DFT results

tetragonal (P42/nmc) ZrO2 with Si on 18.8% of the cation sites, stress-free, one quasi-random Zr26Si6O64 cell by DFT (r2SCAN) (remark: not checked against measurements; the tetragonal cell is distorted, and is tetragonal only on average) -> one third of the trace of the optical dielectric tensor 4.70
P21/c-phase HfO<sub>2</sub> with 12.5% of the cation sites taken by Al and 6.25% of the anion sites taken by F, 0 GPa, Hf<sub>28</sub>Al<sub>4</sub>O<sub>60</sub>F<sub>4</sub> quasirandom supercell, single configuration by DFT (r2SCAN) (remark: not checked against measurements) -> one third of the trace of the optical dielectric tensor 4.28
Ti-substituted Hf<sub>0.5</sub>Zr<sub>0.5</sub>O<sub>2</sub> with the tetragonal P42/nmc structure and an Ti cation fraction of 6.25%, +3% biaxial strain relative to the polar phase's (111) plane, lowest-energy orientation for this phase, one Hf<sub>15</sub>Zr<sub>15</sub>Ti<sub>2</sub>O<sub>64</sub> SQS cell by r²SCAN+rVV10 (remark: not checked against measurements; the tetragonal cell is distorted, and is tetragonal only on average) -> one third of the trace of the optical dielectric tensor 4.91
Si-doped monoclinic HfO<sub>2</sub> (P21/c) with 6.25% of cation sites substituted, 0 GPa, Hf<sub>30</sub>Si<sub>2</sub>O<sub>64</sub> quasirandom supercell, single configuration by DFT (PBEsol) (remark: not checked against measurements) -> one third of the trace of the optical dielectric tensor 4.86
tetragonal (P42/nmc) phase of ZrO<sub>2</sub> doped with Gd on 6.25% of cation sites, with 1.56% of the O sites vacant for charge compensation, -1% biaxial strain relative to the polar phase's (111) plane, lowest-energy orientation for this phase, one Zr<sub>30</sub>Gd<sub>2</sub>O<sub>63</sub> SQS cell by DFT (PBEsol) (remark: not checked against measurements) -> one third of the trace of the optical dielectric tensor 5.52
Gd/Nb co-doped tetragonal ZrO<sub>2</sub> (P42/nmc) with 6.25% Gd and 6.25% Nb on the cation sites, 0 GPa, Zr<sub>28</sub>Gd<sub>2</sub>Nb<sub>2</sub>O<sub>64</sub> quasirandom supercell, single configuration by r²SCAN+rVV10 (remark: not checked against measurements) -> one third of the trace of the optical dielectric tensor 5.12
monoclinic P21/c ZrO<sub>2</sub> co-doped with Y (12.5%) and Nb (12.5%) on the cation sublattice, 0 GPa, Zr<sub>24</sub>Y<sub>4</sub>Nb<sub>4</sub>O<sub>64</sub> quasirandom supercell, single configuration by r²SCAN+rVV10 (remark: not checked against measurements) -> one third of the trace of the optical dielectric tensor 4.98
Hf<sub>0.5</sub>Zr<sub>0.5</sub>O<sub>2</sub> (polar orthorhombic, No. 29) doped with Ga and Ta on 3.12% and 3.12% of the cation sites respectively, 0 GPa, Hf<sub>15</sub>Zr<sub>15</sub>GaTaO<sub>64</sub> quasirandom supercell, single configuration by DFT (r2SCAN) (remark: not checked against measurements) -> one third of the trace of the optical dielectric tensor 4.88
tetragonal (P42/nmc) phase of Hf<sub>0.5</sub>Zr<sub>0.5</sub>O<sub>2</sub> doped with Ca on 3.12% of cation sites, with 1.56% of the O sites vacant for charge compensation, -3% biaxial strain relative to the polar phase's (001) plane, lowest-energy orientation for this phase, one Zr<sub>16</sub>Hf<sub>15</sub>CaO<sub>63</sub> SQS cell by DFT (PBEsol) (remark: not checked against measurements) -> one third of the trace of the optical dielectric tensor 5.32
HfO<sub>2</sub> (polar orthorhombic, No. 29) doped with Ca and Mo on 6.25% and 6.25% of the cation sites respectively, 0 GPa, Hf<sub>28</sub>Ca<sub>2</sub>Mo<sub>2</sub>O<sub>64</sub> quasirandom supercell, single configuration by DFT (LDA) (remark: not checked against measurements) -> one third of the trace of the optical dielectric tensor 5.44
tetragonal (P42/nmc) Hf0.5Zr0.5O2 with Sc on 12.5% of the cation sites and compensating vacancies on 3.12% of the O sites, stress-free, one quasi-random Hf14Zr14Sc4O62 cell by r²SCAN+rVV10 (remark: not checked against measurements) -> one third of the trace of the optical dielectric tensor 4.87
tetragonal (P42/nmc) Hf0.25Zr0.75O2, stress-free, one quasi-random Zr24Hf8O64 cell by hybrid DFT (HSE06) (remark: not checked against measurements) -> one third of the trace of the optical dielectric tensor 4.67
3.12 cat.% La + 3.12 cat.% Gd co-doped tetragonal ZrO<sub>2</sub> (P42/nmc) with compensating O vacancies on 1.56% of O sites, 0 GPa, Zr<sub>30</sub>LaGdO<sub>63</sub> quasirandom supercell, single configuration by r²SCAN+rVV10 (remark: not checked against measurements) -> one third of the trace of the optical dielectric tensor 5.05
tetragonal (P42/nmc) phase of ZrO<sub>2</sub> doped with Sr on 6.25% of cation sites, with 3.12% of the O sites vacant for charge compensation, -2% biaxial strain relative to the polar phase's (001) plane, lowest-energy orientation for this phase, one Zr<sub>30</sub>Sr<sub>2</sub>O<sub>62</sub> SQS cell by DFT (r2SCAN) (remark: not checked against measurements) -> one third of the trace of the optical dielectric tensor 4.97
polar orthorhombic HfO<sub>2</sub> with Te substituting for 3.12% of the cations, 0 GPa, Hf<sub>31</sub>TeO<sub>64</sub> quasirandom supercell, single configuration by DFT (PBEsol) (remark: not checked against measurements) -> one third of the trace of the optical dielectric tensor 5.23
tetragonal (P42/nmc) Hf0.5Zr0.5O2 with Gd on 12.5% of the cation sites, Ce on 6.25% of the cation sites and compensating vacancies on 3.12% of the O sites, stress-free, one quasi-random Hf13Zr13Gd4Ce2O62 cell by r²SCAN+rVV10 (remark: not checked against measurements; the tetragonal cell is distorted, and is tetragonal only on average; nearer to cubic than to tetragonal) -> one third of the trace of the optical dielectric tensor 4.96
tetragonal P42/nmc phase of ZrO<sub>2</sub> in which lanthanum replaces 6.25% of the cations, filling consecutive cation planes normal to the polar phase's b axis one at a time, and 1.56% of the oxygen atoms are removed for charge balance, fully relaxed Zr<sub>30</sub>La<sub>2</sub>O<sub>63</sub> supercell by DFT (r2SCAN) (remark: not checked against measurements; the tetragonal cell is distorted, and is tetragonal only on average) -> one third of the trace of the optical dielectric tensor 5.02
monoclinic (P21/c) ZrO2 with Sc on 12.5% of the cation sites and compensating vacancies on 3.12% of the O sites, stress-free, one quasi-random Zr28Sc4O62 cell by DFT (PBEsol) (remark: not checked against measurements) -> one third of the trace of the optical dielectric tensor 5.17
polar orthorhombic (Pca21) HfO<sub>2</sub> with Be on 3.12% of the cation sites and compensating vacancies on 1.56% of the O sites, 0 GPa, Hf<sub>31</sub>BeO<sub>63</sub> quasirandom supercell, single configuration by hybrid DFT (HSE06) (remark: not checked against measurements) -> one third of the trace of the optical dielectric tensor 4.34
monoclinic P21/c Hf<sub>0.5</sub>Zr<sub>0.5</sub>O<sub>2</sub> co-doped with Ca (6.25%) and W (6.25%) on the cation sublattice, 0 GPa, Hf<sub>14</sub>Zr<sub>14</sub>Ca<sub>2</sub>W<sub>2</sub>O<sub>64</sub> quasirandom supercell, single configuration by DFT (LDA) (remark: not checked against measurements) -> one third of the trace of the optical dielectric tensor 5.26
monoclinic (P21/c) Hf<sub>0.5</sub>Zr<sub>0.5</sub>O<sub>2</sub> where Ga and Sc occupy 6.25% and 6.25% of the cation sites and compensating vacancies occupy 3.12% of the O sites, 0 GPa, Hf<sub>14</sub>Zr<sub>14</sub>Ga<sub>2</sub>Sc<sub>2</sub>O<sub>62</sub> quasirandom supercell, single configuration by DFT (r2SCAN) (remark: not checked against measurements) -> one third of the trace of the optical dielectric tensor 4.61
tetragonal (P42/nmc) ZrO2, clamped to the polar phase's (111) plane at -3% biaxial strain, in its own lowest orientation by DFT (PBEsol) (remark: not checked against measurements; the tetragonal cell is distorted, and is tetragonal only on average) -> one third of the trace of the optical dielectric tensor 5.26
tetragonal (P42/nmc) phase of ZrO<sub>2</sub> doped with Ga on 12.5% of cation sites, with 3.12% of the O sites vacant for charge compensation, -2% biaxial strain relative to the polar phase's (111) plane, lowest-energy orientation for this phase, one Zr<sub>28</sub>Ga<sub>4</sub>O<sub>62</sub> SQS cell by DFT (LDA) (remark: not checked against measurements; the tetragonal cell is distorted, and is tetragonal only on average) -> one third of the trace of the optical dielectric tensor 5.35
HfO<sub>2</sub>:B (6.25 cat%) in the monoclinic P21/c phase with compensating V_O on 1.56% of sites, 0 GPa, Hf<sub>30</sub>B<sub>2</sub>O<sub>63</sub> quasirandom supercell, single configuration by hybrid DFT (HSE06) (remark: not checked against measurements) -> one third of the trace of the optical dielectric tensor 4.13